DFT results

* NaSrSb (space group P6_3/mmc, No. 194), uniaxial [1-100] strain of +0.5%: AM05 volume 31.3 Å³/atom
* stannite Cu2CdGeSe4 (space group I-42m, No. 121), -1.5% biaxial strain parallel to (100): r2SCAN energy relative to the unstrained cell 2.379 meV/atom, mean in-plane stress, positive in tension -1.046 GPa
* In2AlP2Sb (space group P-3m1, No. 164): PET-OMat-S (machine-learned potential) (remark: without LO-TO splitting) highest zone-center phonon 245 cm-1
* B2AsBi (space group R3m, No. 160), +2% [11-20] uniaxial strain, lateral dimensions fixed: r2SCAN energy relative to the unstrained cell 4.568 meV/atom, uniaxial stress, positive in tension 4.172 GPa
* ScAuHg (space group P4/mmm, No. 123): LAK volume 21.2 Å³/atom
* Nb2Co4Pt3 (space group P-3m1, No. 164): r2SCAN (remark: doubtful) orbital moment of the most magnetic element 0.054 μB
* Sr2Zn3Al (space group P-6m2, No. 187), +2% biaxial strain in (11-20), no Poisson relaxation: r2SCAN mean distance to the nearest neighbour 2.892 Å, shortest distance from Zn to its first shell of neighbours 2.635 Å, longest distance from Zn to its first shell of neighbours 2.674 Å
* CrPb4S2Te3 (space group I4mm, No. 107): PBEsol density of states within about 0.2 eV of the Fermi level 0.211 states/eV per atom, spin polarisation near the Fermi level 66.71 %, largest spin moment on one atom 3.633 μB
* Pt2PdMn3 (space group P3m1, No. 156): HSE06 (remark: not the ground state) calculated band gap 0.00 eV
* VSe (space group P6_3/mmc, No. 194), -2% biaxial strain parallel to (0001): r2SCAN (remark: not the ground state) spin polarisation near the Fermi level 49.60 %, largest spin moment on one atom 2.704 μB, energy relative to the unstrained cell 7.481 meV/atom, mean in-plane stress, positive in tension -3.163 GPa
* TiNi (space group R-3m, No. 166): LDA (remark: doubtful: it relaxed to a cell whose proportions differ from the given one's by over 8%) density of states within about 0.2 eV of the Fermi level 1.187 states/eV per atom, mean Fermi velocity 3.028 10⁵ m/s, energy relative to the P4/nmm structure 215.8 meV/atom
* Pd5Ni4 (space group Immm, No. 71), uniaxial [100] strain of -2%: SevenNet-0 (machine-learned potential) energy relative to the unstrained cell 2.187 meV/atom, uniaxial stress, positive in tension -2.820 GPa
* Li6H2ClF3 (space group Cm, No. 8): r2SCAN bulk modulus 41 GPa
* C2H4Sb4 (space group P21/c), +2% biaxial strain in the (010) plane: HSE06+D3(BJ) calculated band gap 0.00 eV
* W2Nb3Ni (space group Pmmm, No. 47): WC density of states within about 0.2 eV of the Fermi level 0.873 states/eV per atom
* Ge9Si2C (space group P3m1, No. 156): PBEsol+SOC density of states within about 0.4 eV of the Fermi level 0.112 states/eV per atom
* VIr4Ni3 (space group I4/mmm, No. 139): HSE06 formation energy -0.14 eV/atom
* Ba2Rh2Zn (space group Immm, No. 71): mBEEF (remark: doubtful: it includes the strain energy of another functional's geometry) formation energy -0.31 eV/atom
* Hf5Bi4 (space group I4/m, No. 87), -1.6% biaxial strain parallel to (001): MACE-MPA-0 (machine-learned potential) energy relative to the unstrained cell 3.709 meV/atom, mean in-plane stress, positive in tension -1.418 GPa
* Ta3Pd2 (space group I4/mmm, No. 139), +3% biaxial strain parallel to (100): AM05 density of states within about 0.2 eV of the Fermi level 0.716 states/eV per atom, energy relative to the unstrained cell 12.02 meV/atom, mean in-plane stress, positive in tension 2.844 GPa
* 36H-SiC (space group P3m1, No. 156), [0001], [11-20] shear strain component = +6.75%: HSE06 mean distance to the nearest neighbour 1.864 Å, shortest distance from C to its first shell of neighbours 1.863 Å, longest distance from C to its first shell of neighbours 1.907 Å
* CoPt5Zn4 (space group P4/mmm), +1% biaxial strain in the (001) plane, other dimensions held: HSE06 density of states within about 0.2 eV of the Fermi level 0.209 states/eV per atom, spin polarisation near the Fermi level -5.18 %, largest spin moment on one atom 2.476 μB
* Ba2IrPtIn4 (space group Amm2, No. 38), uniaxial [010] strain of +1%: PET-OMat-S (machine-learned potential) volume 27.5 Å³/atom
* Sb3NbO7 (space group C222_1, No. 20): PBEsol electron effective mass 0.56 m_e